Simulation summary

[r2SCAN meta-GGA] η-AuSn4 in Ccce, +3% uniaxial strain along [100], other dimensions held (remark: without LO-TO splitting): ω_max(Γ) = 125 1/cm
[PET-OMat-S (machine-learned potential)] trigonal Pt2Cd3 in P-3m1 (remark: without LO-TO splitting): ω_max(Γ) = 169 1/cm
[r2SCAN meta-GGA] orthorhombic ordered In1.5Ga0.5O3 in Cmc21, at 12 GPa (remark: without LO-TO splitting): ω_max(Γ) = 731 1/cm
[HSE06 hybrid DFT] monoclinic VRh in P2/m, +2% biaxial strain in the (001) plane, other dimensions held (remark: without LO-TO splitting): ω_max(Γ) = 287 1/cm